Compound, Symmetry, System, Functional, Remark, Result
reaction Ru(CH2CHCHCH2)(PhEt)(g) + 2 (CH3)3CNH2(g) → Ru(s) + 9 C2H4(g) + 2 HCN(g), -, PhEt: ethylbenzene, rev-vdW-DF2, "this method missed its lab check, putting depositions too far uphill", reaction energy (electronic) 9.33 eV; reaction Gibbs energy at 200 °C with all gaseous species at partial pressures of 1 bar 2.15 eV; reaction Gibbs energy at 300 °C with all gaseous species at partial pressures of 1 bar 0.83 eV; reaction Gibbs energy at 400 °C with all gaseous species at partial pressures of 1 bar -0.48 eV
zinc blende GaAs, #216, Ru(i), DD-RSH-CAM, a lower state may be missing; this method missed its lab check on levels, "PL FWHM (300 K, electron capture, initial charge +1) 0.26 eV"
gaseous Ir(PF3), -, name: (trifluorophosphine)iridium, r2SCAN-D4//ωB97X-D3(BJ), "not checked against measurements; includes a large, rough spin-orbit shift", vertical electron affinity 1.03 eV
"hydroxylated monoclinic ZrO2(-111), with 4.5 bridging OH per nm²", -, "reaction [C6H6N]* + Hf(NMe2)4 → NMe2* + [C6H6N]Hf(NMe2)3* (Hf(NMe2)4 = tetrakis(dimethylamido)hafnium) at a full inhibitor layer of aniline (bound by aniline + OH* → C6H6N* + H2O; 2.3 per nm²), 1.33 nm² cell, gas at 10 Pa", transition-state theory on ωB97M-V//r2SCAN+rVV10, "not checked against measurements; from a constrained structure, not a true saddle; the top may be a constrained point on the way into the layer; with estimated vibrations", log10 of the forward rate constant from the adsorbed state (s⁻¹) at 250 °C 1.2
amorphous indium-gallium oxide (1:2 In:Ga), -, "O atom (neighbours Ga at 1.82 Å (which has 4 O), Ga at 1.87 Å (5 O), Ga at 2.10 Å (5 O); 2.42 Å from the defect) at an O vacancy holding one H (charge -1; as H on metal; the missing O was bonded to 4 Ga; nearest metals Ga at 1.7 Å, Ga at 2.0 Å, Ga at 2.2 Å, Ga at 2.2 Å and Ga at 3.3 Å)", HSE06 on r2SCAN geometries, "such values missed their lab check; a learned potential made the glass; it may ionize in a larger cell; metals trap two of the electrons, and in HSE06 such forms are almost never as stable as charge +1", ¹⁷O C_Q 6.45 MHz; quadrupole asymmetry parameter η 0.23
two-atom system of uncharged F and Sn in free space, -, "lowest electronic state found, unrestricted calculation", scalar-relativistic r2SCAN, -, number of excess majority-spin electrons at a distance of 1.1 Å 1; number of excess majority-spin electrons at a distance of 1.2 Å 1; number of excess majority-spin electrons at a distance of 1.3 Å 1; number of excess majority-spin electrons at a distance of 1.4 Å 1; number of excess majority-spin electrons at a distance of 1.5 Å 1; number of excess majority-spin electrons at a distance of 1.6 Å 1
ScAl7N8, Cm, "interstitial Cl, an ordered alloy", DD-RSH-CAM, a lower state may be missing; not converged with the cell's size; a charge may not be stable; the carriers may be the host's own; the guest may have taken a host atom's site; this method missed its lab check, (4+/3+) level relative to the valence band maximum 0.19 eV; (4+/3+) level's depth below the conduction band minimum 5.82 eV
aqueous [Ni(C2H3O3)(H2O)4]⁺, -, "octahedral, triplet, ligand bound by 1 alcohol OH and 1 carboxyl O, protonated at coordinated alcohol O; ligand, in any protonation state: glycolate", ωB97M-V/SMD//B3LYP-D4 with no outer waters, -, highest occupied molecular orbital (HOMO) energy -10.109 eV; LUMO energy (may be a diffuse state) 0.475 eV; implicit-solvent free energy of solvation -429.0 kJ mol⁻¹; dipole moment μ about the centre of mass 18.27 D
Ti in place of one Al atom in the top plane of the Al/Co-terminated CoAl(110) surface, -, -, rev-vdW-DF2, -, signed vertical distance of Ti above the clean slab's top atoms -0.02 Å; Ti displacement from the ideal lattice site 0.02 Å; shortest d(Ti–Co) 2.46 Å; shortest d(Ti–Al) 2.87 Å; q_Bader(Ti) 1.13 e; maximum host-atom displacement 0.06 Å
clean InP(110) surface, -, "C atom (bonded to 3 H and O) of intact adsorbed MeOH, adsorbed at a surface density of 0.68 × 10¹⁴ per cm²", PBEsol ΔSCF on r2SCAN+rVV10 geometries, not checked against measurements, C 1s core-level shift (CLS) with respect to carbon bonded to 3 H and one O in the free methanol molecule -0.94 eV
the gas-phase dissociation GeF3Br → GeF3 + Br, -, -, B2GP-PLYP-D3(BJ)//ωB97X-D3(BJ), not checked against measurements, bond dissociation energy D_0 3.40 eV
α-quartz SiO2, #154, "Zr(Si)–P(Si) complex, defect charge of +1", r2SCAN, such values missed their lab check, "initial-state O 1s core-level shift ΔEB with respect to the perfect crystal for the atom at 0.6 Å from the defect centre 1.82 eV; initial-state O 1s core-level shift ΔEB with respect to the perfect crystal for the atom at 2.3 Å from the defect centre 2.28 eV; initial-state O 1s BE shift vs. pristine bulk (one atom at 2.6 Å from the defect center, lower-valued of 2 distinct environments there) 0.56 eV; initial-state O 1s core-level binding energy shift relative to the pristine crystal for an atom 2.6 Å from the defect center (higher value of 2 inequivalent site types at that distance) 2.31 eV; initial-state O 1s BE shift vs. pristine bulk (one atom at 2.9 Å from the defect center, lower-valued of 2 distinct environments there) 0.53 eV; initial-state O 1s core-level binding energy shift relative to the pristine crystal for an atom 2.9 Å from the defect center (higher value of 2 inequivalent site types at that distance) 2.23 eV"